First-principles data

Formula  Symmetry  Theory  Result
triclinic InCr5S8  P1  DFT-r2SCAN  minimum Cr–S interatomic distance 2.35 angstrom; minimum In–S interatomic distance 3.00 angstrom
Rh  P63/mmc  DFT-r2SCAN  shortest Rh–Rh bond length 2.69 angstrom
C32H32N2O4S4  P-1  r2SCAN+rVV10  minimum C–H interatomic distance 1.08 angstrom; minimum C–O interatomic distance 1.21 angstrom; shortest C–C bond length 1.37 angstrom; minimum C–N interatomic distance 1.40 angstrom; minimum C–S interatomic distance 1.70 angstrom
monoclinic Sr5Fe3F19  Cc  r2SCAN+U  minimum Fe–F interatomic distance 1.89 angstrom; minimum Sr–F interatomic distance 2.35 angstrom
cubic CaCu4Ag  F-43m  DFT-r2SCAN  shortest Cu–Cu bond length 2.49 angstrom; minimum Cu–Ag interatomic distance 2.94 angstrom; minimum Ca–Cu interatomic distance 2.95 angstrom
orthorhombic La8RuRh3  C222  DFT-r2SCAN  minimum La–Ru interatomic distance 2.80 angstrom; minimum La–Rh interatomic distance 2.84 angstrom
trigonal Au7In3  P-3c1  DFT-r2SCAN  shortest Au–Au bond length 2.79 angstrom; minimum Au–In interatomic distance 2.83 angstrom
tetragonal Ba2OF2  P4_2/mcm  DFT-r2SCAN  minimum Ba–O interatomic distance 2.46 angstrom; minimum Ba–F interatomic distance 2.75 angstrom
tetragonal BaRh2GaSn  I4mm  DFT-r2SCAN  minimum Rh–Ga interatomic distance 2.47 angstrom; minimum Rh–Sn interatomic distance 2.60 angstrom; minimum Ba–Rh interatomic distance 3.51 angstrom
La3MgZn  Cmcm  DFT-r2SCAN  minimum La–Mg interatomic distance 3.31 angstrom; minimum La–Zn interatomic distance 3.32 angstrom
monoclinic Na3IrF6  P2_1/c  DFT-r2SCAN  minimum Ir–F interatomic distance 2.01 angstrom; minimum Na–F interatomic distance 2.20 angstrom
orthorhombic Y2ScIn  Imm2  DFT-r2SCAN  minimum Sc–In interatomic distance 3.02 angstrom; minimum Y–In interatomic distance 3.24 angstrom
tetragonal La4YAg5  P4/mmm  DFT-r2SCAN  minimum Y–Ag interatomic distance 3.13 angstrom; minimum La–Ag interatomic distance 3.29 angstrom
triclinic Mo2Al13  P-1  DFT-r2SCAN  shortest Al–Al bond length 2.55 angstrom; minimum Mo–Al interatomic distance 2.60 angstrom
hexagonal YCo3ZnB  P6/mmm  DFT-r2SCAN  minimum Co–B interatomic distance 2.03 angstrom; minimum Co–Zn interatomic distance 2.49 angstrom; minimum Y–Co interatomic distance 2.90 angstrom; minimum Y–Zn interatomic distance 2.93 angstrom
triclinic C12H13ClN2O4  P-1  r2SCAN+rVV10  minimum H–Cl interatomic distance 2.18 angstrom